DFT results

CrCaO₃ (space group P1̄, no. 2)
functional: r²SCAN+U
mean Ca Bader volume: 11.6 Å³
mean Cr Bader volume: 7.0 Å³
mean O Bader volume: 13.2 Å³

C30H24Cl2N8O2 (space group P-1)
functional: r²SCAN+rVV10
C 2p PDOS per atom integrated over occupied states: 2.8
centre of gravity of the occupied C 2p states with respect to the top of the valence band: -4.94 eV
H 1s PDOS per atom integrated over occupied states: 0.7
centre of gravity of the occupied H 1s states with respect to the top of the valence band: -6.05 eV
O 2p PDOS per atom integrated over occupied states: 4.5
centre of gravity of the occupied O 2p states with respect to the top of the valence band: -4.46 eV